Calculated properties

S (elemental sulfur) (P3221) by SevenNet-0 (machine-learned potential) (remark: doubtful: it relaxed to a cell whose proportions differ from the given one's by over 8%) => lowest optical phonon frequency at Γ (imaginary shown as negative) 19.65 1/cm
InGa4AlP6 (R3) by MACE-MPA-0 (machine-learned potential) => lowest optical phonon frequency at Γ (imaginary shown as negative) 76.85 1/cm
Sc2InGaS6 (Cm) by SevenNet-l3i5 (machine-learned potential) => lowest optical phonon frequency at Γ (imaginary shown as negative) 47.47 1/cm
1T-PtSe2 (P-3m1), -2% uniaxial strain along [1-100] by optB88-vdW (remark: doubtful: it relaxed to a cell whose proportions differ from the given one's by over 8%) => lowest optical phonon frequency at Γ (imaginary shown as negative) 160.2 1/cm